* SnH7N3O3 (space group P21/c): rVV10 volume 10.8 Å³ per atom